We ran r2SCAN + transition-state theory with r2SCAN vibrations on niobium disilicide (P6_222) (off-stoichiometric, +0.2 at.% Nb) (remark: this method missed its lab check on diffusion in compounds; a lower path may exist) and found that its in-plane (basal) diffusion activation energy Q of Nb at 300 °C (net atomic transport, not tracer) is 2.32 eV, its log10[D_Nb (cm² s⁻¹)] for net mass transport, not tracer diffusion, at 100 °C, ⊥ c is -35.9, its log10[D_Nb (cm² s⁻¹)] for net mass transport, not tracer diffusion, at 300 °C, ⊥ c is -24.9, its log10[D_Nb (cm² s⁻¹)] for net mass transport, not tracer diffusion, at 400 °C, ⊥ c is -21.9, its D_0 of Nb for net transport (not tracer), ⟂ c is 3e-05 cm²/s and its activation volume of the non-tracer, net-transport diffusivity of Nb within the ab plane is 0.23 atomic volumes.